compound & symmetry & theory & result \\
\hline
orthorhombic Li$_3$NbSe$_4$ & No. 33 & r²SCAN+rVV10 & density 3.66 g/cm³; cohesive energy 3.93 eV/atom \\
TaNb6PdSe & P4/nmm & rev-vdW-DF2 & density 9.52 g/cm³; energy above competing phases 45 meV/atom; states at Fermi level 0.85 per eV per atom \\
cubic K$_2$AgSbTe$_3$ & No. 198 & r²SCAN+rVV10 & density 4.47 g/cm³; energy above competing phases 48 meV/atom; cohesive energy 2.81 eV/atom \\
tetragonal Y$_8$Si$_5$ & No. 140 & r²SCAN & density 4.50 g/cm³; energy above competing phases 53 meV/atom; cohesive energy 5.07 eV/atom; states at Fermi level 0.82 per eV per atom \\